[LDA] Hf1 N4 Si2 (R3m, #160): E_f = -1.33 eV/atom
[GGA-PBEsol] CoNi4Si10 (Immm): E_f = -0.48 eV/atom
[r²SCAN] normal spinel Mg2SnO4 (Fd-3m, #227) (remark: doubtful: it includes the strain energy of another functional's geometry): E_f = -2.54 eV/atom
[r²SCAN] Ba3CaTi4O12 (barium calcium titanium oxide) (Im-3m, #229): E_f = -3.39 eV/atom
[GGA-PBE] MgCd3Se2Te2 (P3m1): E_f = -0.67 eV/atom
[GGA-PBEsol] Al2 Ga2 Mg1 O8 Zn1 (Imm2, #44): E_f = -2.45 eV/atom
[LDA] C2 O4 Pb1 (P-1, #2), atomically thin sheet, 1 layer: E_f = -1.26 eV/atom
[LDA] Al1 As2 Ga3 N2 (Cmm2, #35): E_f = -0.36 eV/atom
[LDA] In4 S1 Se1 Te2 (Cm, #8) (remark: doubtful: it includes the strain energy of another functional's geometry): E_f = -0.37 eV/atom
[rSCAN] BaSrBi4O8 (barium strontium bismuth oxide), atomically thin sheet (remark: doubtful: it includes the strain energy of another functional's geometry): E_f = -1.85 eV/atom
[rev-vdW-DF2] Ca4InAuN2 (calcium indium gold nitride) (Amm2, #38) (remark: doubtful: it includes the strain energy of another functional's geometry): E_f = -0.85 eV/atom
[GGA-PBEsol] In4AlGaAs6 (indium aluminum gallium arsenide) (Cm, #8): E_f = -0.25 eV/atom
[LDA] TiSnSe4 (titanium tin selenide) (C2/m, #12): E_f = -0.72 eV/atom
[GGA-PBE] Mo3B2 (molybdenum boride) (P4/mbm, #127): E_f = -0.38 eV/atom
[SevenNet-l3i5 (machine-learned potential)] YScIn2N4 (yttrium scandium indium nitride) (P2/m, #10): E_f = -0.79 eV/atom
[GGA-PBEsol] As1 Cd2 Cl1 (R3m, #160): E_f = -0.32 eV/atom